1. CaEu2Zn2Ga in I4mm: PBEsol+U net magnetic moment μ 2.40 μB/atom
2. V3IrGeSi3 in R3: r²SCAN computed bandgap 0.00 eV
3. TaRhRu2 in I-4m2: HSE06 near-Fermi-level density of states (DOS, window half-width ≈ 0.2 eV) 0.662 states/eV per atom, Fermi velocity averaged over the Fermi surface 5.528 10⁵ m/s
4. LaPt in Cmcm: PBEsol electron-phonon coupling strength λ 0.402, average distance an electron travels between collisions at 300 K 7.404 nm
5. CdSnTeO6 in P312: BEEF-vdW Debye temperature from elastic wave velocities 368.1 K
6. NbTi2SiC4 in P3m1: MACE-MPA-0 (machine-learned potential) (remark: without LO-TO splitting) maximum zone-center phonon frequency (no LO-TO splitting) 574 cm^-1
7. MgIn2GeN4 in I-42m: RS-DDH computed min. direct gap 2.088 eV
8. NaHS in I4/m, (001) biaxial strain, ε = -1.2%: HSE06 computed bandgap 3.91 eV
9. RuCu3Al2 in Cmmm: r²SCAN+rVV10 formation energy -0.23 eV per atom
10. Co2TaSi3 in P-4m2: PET-OMat-S (machine-learned potential) lowest zone-center optical phonon frequency (negative if imaginary) 150.4 cm^-1
11. CaZrO3 in R-3c, fixed SrZrO3 cell: PBEsol (remark: without LO-TO splitting) maximum zone-center phonon frequency (no LO-TO splitting) 728 cm^-1
12. CdCN2 in R-3m, +1% biaxial strain in the (0001) plane: rev-vdW-DF2 strain energy per atom 1.000 meV atom⁻¹, half-trace of the in-plane stress tensor (compression negative) 1.205 GPa
13. Mg2ZrTiO6 in C2/m: rigid-ion Morse (force field) lowest zone-center optical phonon frequency (negative if imaginary) -98.89 cm^-1
14. La3YIn4O12 in Pm: DD-r²SCANH computed bandgap 5.23 eV
15. Ag4Al in Cmmm: r²SCAN+D4+SOC near-Fermi-level density of states (DOS, window half-width ≈ 0.2 eV) 0.275 states/eV per atom
16. Pb2CdSn2S5 in R-3m: r²SCAN lowest zone-center optical phonon frequency (negative if imaginary) 22.08 cm^-1
17. HfTiSi2S8 in I-4m2, uniaxially strained by -1.5% along [100]: r²SCAN (remark: without LO-TO splitting) maximum zone-center phonon frequency (no LO-TO splitting) 608 cm^-1
18. Sr2Lu2Cu2Se3S3 in Cm, uniaxially strained by +1.5% along [010]: r²SCAN lowest zone-center optical phonon frequency (negative if imaginary) 52.32 cm^-1, mean clamped-ion dielectric constant 6.372, orientationally averaged refractive index in the long-wavelength limit 2.524
19. wurtzite ZnO, +1.8% shear deformation between [1-100] and [11-20]: r²SCAN computed bandgap 1.20 eV; vs experiment: unstrained ZnO (P63mc): band gap 3.44 eV (0 K, direct)
20. VAg2 in P6/mmm: PBEsol+DMFT (remark: not the ground state) maximum dynamically screened moment of a d shell in the paramagnetic state 2.815 μ_B, maximum short-time (τ = 0) d-shell moment 3.174 μ_B
21. RbK3Na2As2 in P3m1: HSE06 cell length a 5.362 Å, unit-cell parameter c 10.80 Å, ρ_calc 2.460 g/cm^3, mean nearest-neighbour (NN) spacing 3.304 Å, minimum first-shell distance around As 3.096 Å, maximum first-shell bond length around arsenic 3.096 Å
22. Rb2GaF5 in P4/mmm, fixed K2GaF5 cell: HSE06 computed bandgap 8.16 eV
23. TiPtSi in Pnma: mBEEF average volume per atom 14.5 Å³/atom
24. GaAl3As3Sb in R3m: optPBE-vdW formation energy -0.40 eV per atom
25. CaNi4O8 in R-3m, (0001) biaxial strain, ε = +1%: r²SCAN max. atomic spin moment m_s 1.690 μ_B, strain energy per atom 2.423 meV atom⁻¹, half-trace of the in-plane stress tensor (compression negative) 3.272 GPa
26. SnSbAs2 in Cm: LDA near-Fermi-level density of states (DOS, window half-width ≈ 0.2 eV) 0.460 states/eV per atom, Fermi velocity averaged over the Fermi surface 9.179 10⁵ m/s, Drude plasma energy ħω_p averaged over directions 7.761 eV, direction-averaged ρλ 10.48 10⁻¹⁶ Ω m²
27. Ca4Sn2SeS7 in Pm: HSE06 average volume per atom 23.2 Å³/atom
28. Sr in Fm-3m: PBEsol cell length a 5.921 Å, ρ_calc 2.803 g/cm^3, mean nearest-neighbour (NN) spacing 4.187 Å, mean interatomic distance between strontium and its 12 nearest neighbouring atoms 4.187 Å; vs experiment: a = 6.08 Å (fcc), density 2.5 g/cm³ (printed as specific gravity)
29. ScHf2N2 in Immm: PBEsol average volume per atom 13.7 Å³/atom
30. ZnGePSb in Cc: r²SCAN formation energy -0.14 eV per atom
31. Li2MgZnH6 in R3, at p = 3 GPa: N12 ε(0) 13.4
32. Y3Fe2Zn in P4/mmm: PET-OMat-S (machine-learned potential) average volume per atom 20.4 Å³/atom